D019 WCo3 (P63/mmc), (0001) surface, 8.2 Å film
functional: AM05
density of states within about 0.2 eV of the Fermi energy: 1.052 states/eV per atom
degree of spin polarisation around E_F: -50.61 %
largest on-site spin moment: 0.629 μB